{"compound": "B1 In1", "space_group": "P2/m", "method": "r2SCAN meta-GGA", "net magnetic moment μ [μ_B/atom]": 0.0}